Simulation summary

Formula  Space group  System  Functional  Result
Ag1 Ba1 Si1 Sr1(0 0 1) slab  Pmmn, #59  -  GGA-PBE  work function 2.07 eV
Cs3 Gd1 O5 Rb4  P1, #1  species: H2O O2  r²SCAN  energy given off on taking up H2O 2.78 eV per molecule; mass that the first step takes up as H2O 2.8 %; energy given off on taking up O2 2.64 eV per molecule; mass that the first step takes up as O2 2.5 %
Hf2Tl3C  P-3m1  -  r2SCAN+rVV10  formation energy -0.39 eV per atom
Si: silicon with 1 N and 2 S added, and 4 Si removed, in charge state +1, structure f0fcea  -  -  r²SCAN  energy from the start -0.68 eV
C4 Ta3 Zr1  Pm3̄m, #221  -  r²SCAN  density 12.29 g/cm³; energy above competing phases 25 meV/atom; cohesive energy 8.27 eV/atom; states at Fermi level 0.28 per eV per atom
P1 Pd8(1 1 3) slab  P4/nmm, #129  -  r²SCAN  work function 5.07 eV
Si-face 3C-SiC(111) with mixed Cl/H/NH₂ termination (1/3 ML each)  -  -  Ours   (LDA)  grafting energy -0.429 eV per site; ionisation potential 5.68 eV; electron affinity 4.36 eV
I2 Sn1 Y2  R3̄m, #166  -  optB86b-vdW  calculated band gap 0.00 eV
Ga1 Na1 Se4 Y2  C2/m, #12  neutral Se vacancy, μ_Se at the Se-rich limit  r2SCAN+rVV10  formation energy 4.51 eV
GaAlO3  Pna21  -  r²SCAN  binding energy of a hydrogen-like donor 35.87 meV; orbital radius of a hydrogen-like donor 15.2 Å; static permittivity that screens a point charge 13.1
Fe1 H6 Sr2  Fm3̄m, #225  -  r²SCAN  volume 11.3 Å³ per atom
As4 Ba5 Pd4  I4̄m2, #119  -  GGA-PBEsol  density 6.77 g/cm³; states at Fermi level 0.47 per eV per atom
LiAgI2  I41/amd  -  HSE  calculated least direct gap 3.68 eV
silicon dimer functionalized with HCC– (left) and –OH (right) at a strain of −1%  -  -  VASP (PBE, initial state)  O 1s shift -0.25 eV; Si 2p shift of the left atom 0.28 eV
La3Ni4  Immm  -  r²SCAN  density 7.28 g/cm³; energy above competing phases 10 meV/atom; cohesive energy 4.60 eV/atom; states at Fermi level 0.82 per eV per atom
Al1 Cu1 F6 Tl2  Fm3̄m, #225  -  r²SCAN  volume 14.1 Å³ per atom
CuInS₂:Cd ([Cd] = 10^18.6 cm⁻³, growth temperature 950 °C, anion share 1, Cu share 1)  -  -  VASP (PBEsol)  log10 of the holes per cm³ 20.70; log10 of the compensating charge per cm³ 18.46; supersaturation -0.485 eV
As1 Au1 Ra1(1 1 0) slab  Cmcm, #63  -  r2SCAN+rVV10  surface energy 0.58 J/m²
LiAlAs2O7  C2  -  r²SCAN  depth of the self-trapped hole's level 2.38 eV; hole self-trapping energy 0.88 eV
K2Se2S  Cmc21  -  r2SCAN+rVV10  density 3.06 g/cm³; energy above competing phases 32 meV/atom; cohesive energy 2.99 eV/atom
La1 Pt1  P6₃/mmc, #194  -  GGA-PBE  density 10.29 g/cm³; cohesive energy 6.00 eV/atom; states at Fermi level 0.60 per eV per atom
LuCuGe  Pnma  -  GGA-PBEsol  magnetic moment 0.00 μB per atom
HfO2: monoclinic HfO2 with 2 N and 1 Si added, and 1 Hf and 1 O removed, structure c76110  -  -  Ours   (PBEsol)  energy from the start -0.30 eV
I1 La1 S1  P4/nmm, #129  -  r2SCAN+D4  volume 30.8 Å³ per atom